[HSE06 on r²SCAN geometries] gallium phosphide (GaP) (F-43m, No. 216), substitutional Ni on the Ga site at the P core of the Lomer edge dislocation, Burgers vector 1/2⟨110⟩, line along ⟨110⟩, glide plane (001), core structure: 5/7 ring, one defect per 15.4 Å of line (remark: not checked against measurements; includes the potential of a charged line, which depends on the cell; the crystal between the cell's cores is strongly sheared): transition level above the bulk valence band (-1/-2, at the core) = 1.14 eV
[r²SCAN] a-GaZnO (Ga:Zn = 1:2), Ga atom (bonded to 4 O at 1.83 to 1.87 Å) (the 3rd highest in coupling of 3 such), quenched structure 5, no defects (remark: such values missed their lab check; a learned potential made the glass; the sign means little, as η is near 1): quadrupole coupling C_Q of ⁷¹Ga = -8.6 MHz, field-gradient asymmetry η = 0.97
[BEEF-vdW on rev-vdW-DF2 geometries] bare rutile TiO2(110), ordered monolayer of the sulfonic acid C8H18O3S (R-SO3H → RSO3* + H*, R = octyl, H* on a surface anion), 5.23 molecules per nm², 2 per cell (remark: this kind of calculation missed its lab check; sensitive to the slab's thickness; such changes were mostly too negative; not every molecule is bonded to the surface; protons moved, so the layer isn't quite the equation's product): change in work function on coating (the step in the vacuum level, with no band bending) = -0.86 eV
[r²SCAN on HSE06 geometries] magnesium oxide (MgO) (Fm-3m, No. 225), H interstitial paired with a substitutional Al impurity at the Mg site (H_i–Al_Mg), charge +1, spin 1/2, about Cs symmetry, nucleus: Mg with 1 H at 1.91 Å and 6 O at 2.08 to 2.18 Å, 1.91 Å from the atom with the most spin (remark: this charge is never the stable one; the isotropic part lacks core polarization): isotropic ²⁵Mg hyperfine coupling a = 2.92 MHz, axial ²⁵Mg hyperfine coupling b (A∥ = a + 2b) = -0.44 MHz